Calculated properties

Calculations on the 14 O atoms (those within 4 Å of the defect) at an O vacancy (charge +2; the missing O was bonded to 1 Ga and 2 Zn; nearest metals Ga at 2.2 Å, Zn at 2.4 Å, Zn at 2.6 Å, Ga at 3.2 Å and Ga at 3.5 Å) in amorphous indium gallium zinc oxide with an atomic ratio of In:Ga:Zn = 1:4:1 with r²SCAN (remark: not checked against measurements; a learned potential made the glass; includes a lasting rearrangement of the glass; without the cell's charged background, about 0.2 eV higher per unit of positive charge) yield an average initial-state O 1s BE shift vs. the same atoms in the defect-free cell of 0.25 eV.
With RPBE on r2SCAN+rVV10 geometries, we obtain for ferroelectric t-BaTiO₃(001) (P4mm) between (001)-oriented platinum plates with no voltage across them (TiO₂-terminated, 17 cation planes thick, fcc Pt electrodes lattice-matched to the film, sharp monodomain model, top interface's terminal cations fully replaced by Hf, P pointing up, toward the top interface) (remark: the same calculation in HSE06 missed its lab check; a band edge may be pinned at the Fermi level) a conduction-band offset from the electrode Fermi level (P away from the interface) of 0.28 eV, an electron injection barrier at the electrode to which the polarization points of 0.45 eV, a hole SBH at the interface on the tail side of the polarization vector of 1.63 eV and a depth of the valence-band maximum below the electrode Fermi level (P toward the interface) of 1.46 eV.
Calculations on the recoil ejection of H from the surface of restructured form of amorphous Al₂O₃ with OH (topmost H, bonded to 1 surface O atom, initial velocity along the outward normal, 1.11 nm² supercell, T = 0 K) with r²SCAN (remark: not checked against measurements; a learned potential made the glass) yield an energy to remove a neutral H atom to infinity without relaxation of 5.50 eV.
With harmonic transition-state theory on r2SCAN+rVV10//rev-vdW-DF2, we obtain for the reaction Rh(acac)(CO)2* → Rh(CH3C(O)CHC(CH2)O)(CO)2* + H* on Rh(111) precovered with 11.4 Al per nm² (1.57 nm² cell, acac: acetylacetonate) (remark: the same calculation in rev-vdW-DF2 missed its lab check on clean surfaces' barriers; the surface itself rearranges; a bond is so stretched that an adsorbate may be little more than its pieces; it may split as it lands; the layer has a lower arrangement that the search missed; the search may have missed a lower arrangement of the layer; the slab's lower magnetic state isn't used; may be too fast, as any rise to the separated fragments isn't counted; further bonds break past the saddle) a log10 of the forward rate coefficient in s⁻¹ at 200 °C of 0.4, a log10 of the forward rate coefficient in s⁻¹ at 300 °C of 2.6 and a log10 of the forward rate coefficient in s⁻¹ at 400 °C of 4.2.
Calculations on the reaction AlBr3* → Al vacancy + AlBr3(g) at a top Al atom (originally bonded to 6 F) on α-AlF3(01-12) at its sixfold site (1.92 nm² cell) with rev-vdW-DF2//r2SCAN+rVV10 (remark: not checked against measurements; a state may be metastable) yield a desorption energy (E_des) of the etch product of 2.58 eV.
With r²SCAN, we obtain for the V_Mo–C complex in cubic trimolybdenum silicide (Pm3̄n, cubic) (1 Si and 5 Mo around the carbon atom) (remark: not checked against measurements) a vacancy trapping energy of interstitial carbon neglecting zero-point energy (positive when trapping is favorable) of 2.25 eV and a vacancy trapping energy of interstitial carbon with zero-point correction (positive when trapping is favorable) of 2.29 eV.
With RPBE on rescaled r2SCAN geometries, we obtain for a free-standing [100] nanowire (d = 0.96 nm) of cubic gold dialuminide (Fm3̄m, cubic) (24-atom Al₁₆Au₈ repeat unit) (remark: not checked against measurements) an excess energy with respect to bulk at 0 K of 0.550 eV per atom and an excess energy per unit nominal surface area at 0 K of 1.14 J m⁻².
Calculations on In in place of one Si atom in the top plane of the Si/Ti-terminated TiSi(210) surface (axes b < c < a) with r2SCAN+rVV10 on rescaled rev-vdW-DF2 geometries (remark: the same calculation in rev-vdW-DF2 missed its lab check on pure metals) yield a substitutional incorporation energy (In source: gaseous InH₃ minus 3/2 H₂, Si sink: crystalline Si) of -0.99 eV and a seg. energy (ref. like site at depth 5.0 Å, negative favors this site) of -1.24 eV.
With r2SCAN ΔSCF on r2SCAN+rVV10 geometries, we obtain for a C atom (in C3H8N; bonded to 3 H and C) of the adsorbed product of the step Zr(NEtMe)4 → Zr(NEtMe)3* + NEtMe* on bare TiN(100) surface (surface coverage 0.86 nm⁻²) (remark: not checked against measurements; the product may have lower forms; the hole is probably overscreened in this small cell) a core-level C 1s binding-energy shift (relative to C bonded to 3 H and C in gaseous Zr(NEtMe)4, after adding the adsorbate-free surface's work function) of -1.48 eV and a final-state (screening) part of the C 1s shift (relative to C bonded to 3 H and C in gaseous Zr(NEtMe)4, after adding the adsorbate-free surface's work function) of -1.76 eV.
Calculations on a surface O atom (bonded to 2 Ti, and to Mo of the adsorbate; 0.1 Å above the adsorbate-free surface's top heavy atom) beside intact adsorbed MoOCl4 on bare, unpassivated (101) surface of the anatase polymorph of TiO₂ (surface coverage 0.86 nm⁻²) with r2SCAN ΔSCF on r2SCAN+rVV10 geometries (remark: its lab check passed, but had no case like this; partly dissociated, with a bond stretched by over 18%; at best metastable, as a reacted form is lower) yield an O 1s core ionization energy (relative to the vacuum level of the surface with no adsorbate, calibrated using one experimental peak) of 536.45 eV, an O 1s relative binding energy (substrate line set to zero) of 0.87 eV, an O 1s core-level shift excluding final-state screening, relative to the same line of the substrate of 0.86 eV and a ΔBE_final(O 1s) vs. substrate peak of 0.01 eV.
Calculations on an intact Zr–O bond near the interface of monoclinic-phase ZrO₂(001) on amorphous SiO₂ (0.3 Å into the monoclinic ZrO2 from interface 1, total charge 0, reaction: Zr-O + H2 → Zr-H + H-O) with r²SCAN (remark: one path at one site in one model; only H's modes are counted; not checked against measurements) yield a forward-barrier shift from zero-point motion with hydrogen of 0.049 eV, a zero-point energy of the transition state minus that of the reactant state, with deuterium of 0.035 eV, a ΔZPE‡_rev (H) of -0.132 eV, a zero-point energy correction to the reverse barrier for deuterium of -0.094 eV, a zero-point energy correction to the reaction energy, with hydrogen of 0.182 eV and a reaction ZPE change, products minus reactants, with D of 0.129 eV.
Calculations on Al(CH₃CH(CH₂)CH₃)2Br* on D0₂₃-ZrAl₃(110) (Al-terminated) with r2SCAN+rVV10//rev-vdW-DF2 (remark: the same calculation in rev-vdW-DF2 missed its lab check; some starts fell apart, so it may be short-lived) yield a surface binding energy of the adsorbate, Eb (negative if bound) of -1.84 eV and a formation energy taking Al(s), HBr(g), CH₄(g) and H₂(g) as the reference states of 2.76 eV.
Calculations on a freestanding 1.85-nm-thick (111)-oriented thin film of tetragonal titanium monoaluminide (P4/mmm, tetragonal) (8 atomic layers thick, indices refer to the four-atom unit cell) with r²SCAN (remark: a lower magnetic state may have been missed; magnetic here, unlike the bulk, perhaps spuriously; functionals differ widely on its moments) yield a DOS at EF of 0.607 states/(eV atom).
Calculations on H₃O⁺-assisted cleavage of the Si–O bond by H₃PO₄ in water for the Si(OH)₂F-OSiH₃ cluster model of SiO₂ (microsolvated by 3 additional H2O, c(preassociated etchant) = 1 mol/L, associative path) with LC-ωPBE-D3(BJ)/SMD//B3LYP-D4 (remark: this method missed its lab check; the change with temperature is unreliable) yield a base-10 logarithm of the per-bond Eyring rate in s⁻¹ at 80 °C and a pre-associated etchant concentration of 1 mol L⁻¹ of 0.8 and a base-10 logarithm of the per-bond Eyring rate in s⁻¹ at 160 °C and a pre-associated etchant concentration of 1 mol L⁻¹ of 0.9.
Calculations on a Fe interstitial defect in cubic ordered InAs₀.₂₅P₀.₇₅ (P4̄3m, cubic) (alloy with an ordered atomic arrangement) with HSE06 (remark: a lower state may be missing; less sure for a partly filled d or f shell; this method missed its lab check) yield a double donor level (+2/+1) above Ev of 0.64 eV and a double donor level (+2/+1) below Ec of 0.50 eV.
With r2SCAN+rVV10, we obtain for HfO₂ in the orthorhombic Pbcn structure with 6.25% Y and 6.25% Nb substitution on the cation sublattice (0% biaxial strain relative to the polar phase's (001) plane, lowest-energy orientation for this phase, one Hf₂₈Y₂Nb₂O₆₄ SQS cell) an effective coordination number of O of 2.9 and an average first-shell bond length of O of 2.087 Å.
Calculations on the reaction Si-O + HCl → Si-Cl + H-O of one molecule with one Si-O bond in amorphous MgSiO3 (at one 1.73 Å bond picked as typical, with the attacked Si bonded to 4 O, and the leaving O to 2 Si and 1 Mg at angles of 120° and 132° to the bond) with PBE0-D3(BJ) on r2SCAN+rVV10 geometries (remark: a learned potential made the glass) yield a theoretical Eg (Γ point, unreacted cell without the molecule) of 6.18 eV.
With r2SCAN+rVV10, we obtain for W(NtBu)2(NMe2)2 adsorbed on hydroxylated bixbyite In2O3(111), with 3.4 bridging OH per nm² (not dissociated, surface concentration 0.56E14 cm-2) (remark: a bond of the surface opens) a net charge of the adsorbed species by Bader partitioning of 0.10 e and an adsorption-induced vacuum level shift of -0.30 eV.
Calculations on the added Ni atom (originally bonded to 4 Cl) carrying 1 H (the surface has 1 Cl fewer) on NiCl₂(101̄4) with one added NiCl₂ unit (1.44 nm² supercell) with r2SCAN+rVV10 (remark: another spin state is close in energy) yield an atomic charge of Ni from Bader analysis of 0.83 e, an outward relaxation of the Ni atom of 0.05 Å, a shortest surface bond of the Ni atom of 2.37 Å and a CN of Ni to the surface (remaining bonds, excluding ligands) of 2.
With a mean-field microkinetic model on optB88-vdW//rev-vdW-DF2 (worse than guessing on published processes), we obtain for thermal ALD of CuAl on Al/Cu-terminated η2-CuAl(001) (axes b < c < a) from Cu(P(CH3)3)(acac), then AlI3, then H2 (doses: 10 Pa for 2 s then 100 Pa for 10 s then 100 Pa for 10 s, with 5 s purges, acac: acetylacetonate) (remark: this model missed its lab check; growth from the precursor alone may be false; the model has no sink for the precursor's carbon, so any that stays limits growth; saturation is unsure, as dense layers rebuild the surface; no growth of CuAl; that may be false, as this functional puts deposition too far uphill) a net Al gain per ALD cycle at a substrate temperature of 400 °C of -0.0066 atoms/nm² and a net Cu gain per ALD cycle at a substrate temperature of 400 °C of -0.0066 atoms/nm².
With HSE06//r2SCAN+rVV10, we obtain for Ge(111), with one H on each top Ge atom, after replacing 7.2 H per nm² by Cl (1.25 nm² cell) (remark: r2SCAN+rVV10 missed its lab check on level shifts) a vacuum level offset between the modified and unmodified surfaces (modified minus unmodified), referenced to the bulk-like region of the slab of 1.78 eV.
With r2SCAN ΔSCF on r2SCAN+rVV10 geometries, we obtain for a C atom (bonded to 3 H and N; one of 2 alike) of intact adsorbed SiMe3(NMe2) on clean p(2×2)-reconstructed Si₀.₅Ge₀.₅(100) surface with asymmetric dimers (surface coverage 0.82 nm⁻²) (remark: its lab check passed, but had no case like this; one random arrangement of the alloy) a C 1s core ionization energy (relative to the vacuum level of the surface with no adsorbate, calibrated using one experimental peak) of 291.05 eV.
Calculations on CH₃C(CH₂)(CH₃)NH₂* dissociation to CH₃C(CH)(CH₃)NH₂* + H* at the (0001) surface of cobalt with rev-vdW-DF2 (remark: not checked against measurements) yield a reaction energy for separately adsorbed reactants and products of -0.27 eV.
With r²SCAN, we obtain for an O atom (bonded to 1 In, 1 Ga and 1 Zn; 2.38 Å from the defect) at an O vacancy with one H 2.5 Å away (charge -1; as H on metal; the missing O was bonded to 2 In, 1 Ga and 1 Zn; the metals nearest to the vacant site are In at 1.6 Å, Ga at 1.7 Å, Zn at 2.3 Å, In at 2.6 Å and In at 3.5 Å) in amorphous In-Ga-Zn oxide (In:Ga:Zn = 2:3:1) (remark: such values missed their lab check; a learned potential made the glass; metals trap two of the electrons, and in HSE06 such forms are almost never as stable as charge +1) a nuclear quadrupole coupling constant C_Q of ¹⁷O of 5.01 MHz and a quadrupolar asymmetry of 0.71.
Calculations on a loss peak (mostly the antisymmetric deformation of CH3 bonded to N; the lower in wavenumber of 2 such) in the infrared difference spectrum (after less before, reacting groups only, field normal to the surface, 20 cm-1 line width) of the step O-H* + O-SiMe2(NMe2)* → (O)2SiMe2* + HNMe2 (earlier: SiMe2(NMe2)2 binds at O-H and loses NMe2 as HNMe2) on amorphous InGaZnO₄ surface with 6.9 OH groups per nm² (1.2 nm² surface cell) with r2SCAN+rVV10 (remark: not checked against measurements; one small patch, and a learned potential made the glass; the product may have lower forms) yield an IR int. loss (normalized per cell, height-matched single line) of 3.1 km/mol.
With HSE06 on r2SCAN geometries, we obtain for a Ga atom (bonded to 4 O and 1 H; to 4 O without the defect; 1.81 Å from the defect) at interstitial H (charge -1; as H on metal; nearest metals Zn at 1.7 Å, Ga at 1.8 Å, In at 2.6 Å, Ga at 3.0 Å and Zn at 3.0 Å) in amorphous indium gallium zinc oxide with an atomic ratio of In:Ga:Zn = 2:1:3 (remark: such values missed their lab check; a learned potential made the glass; usually not the lowest form at this charge; the sign means little, as η is near 1) a ⁷¹Ga quadrupolar coupling constant C_Q of 10.4 MHz.
With HISS, we obtain for O vacancy in amorphous In–W–O with a cation ratio In:W of 14:1 (site mean, EF set to the CBM, μ = ½E(O₂)) (remark: a learned potential made the glass; not checked against measurements; single trapped electrons weren't searched, and may be lower in hybrids) an energy required to form the defect in charge state +2 of 3.10 eV.
With HSE06, we obtain for a Ga dangling bond (backed by three N) with added O near the interface of Al2SiO5 on GaN(0001) (0.8 Å into the GaN from interface 1, the Ga face, (0001), of GaN against Al2SiO5) (remark: one site in one model; the passivant also bonds to other atoms) a net magnetic moment (spin only) in charge state -1 of 0.00 μ_B, a minimum bond length at the O atom (O–Al bond), charge state -1 of 1.845 Å and a Q(O) from IAO analysis, charge state -1 of -0.85 e.
With r²SCAN, we obtain for a C interstitial defect in hexagonal rhenium (P6₃/mmc, hexagonal) (lowest-energy site, C coordinated by 6 Re, C from CH₄ with H₂ released) (remark: this method missed its lab check on heats of solution) a dissolution energy neglecting zero-point vibrations of 1.49 eV and a ZPE-corrected solution energy of 0.95 eV.
Calculations on a Ga-site vacancy close to the interface of SiO₂ on the polar Al₀.₂₅Ga₀.₇₅N faces (5.8 Å into the Al0.25Ga0.75N from interface 1, the metal face, (0001), of Al0.25Ga0.75N against SiO2, at a site bonded to 4 N, Fermi level at the VBM of Al0.25Ga0.75N, against α-Ga) with r²SCAN (remark: one site in one model; not checked against measurements) yield a formation energy of the -1 charge state of 7.92 eV.
With r2SCAN+rVV10, we obtain for one NO molecule in glassy As₂Se₃ (energetically preferred site in one glass model, centered 2.76 Å from the nearest atom of the unperturbed network, closest approach N–Se at 2.90 Å, guest at rest) (remark: a learned potential made the glass; the search can miss sites where the gas takes an electron or reacts) a total Bader charge of the molecule of -0.15 e, a molecular spin moment ratio μ_mol/μ_free of 0.91, a molecular bond length d of 1.174 Å, a Δr_max of the host atoms of 0.39 Å and a glass strain energy of 0.08 eV.
Calculations on (V_O + H) near the interface of amorphous SiO₂ with overlying monoclinic HfO₂(001) (0.8 Å from interface 2, on the monoclinic HfO₂ side) with TASK (remark: one site in one model; the passivant doesn't stay bonded at the defect; includes a wider rearrangement of the stack; its depth differs with its charge; the same calculation in HSE06 missed its lab check) yield an ε(+3/+1) − E_VBM (monoclinic HfO₂) of 2.25 eV.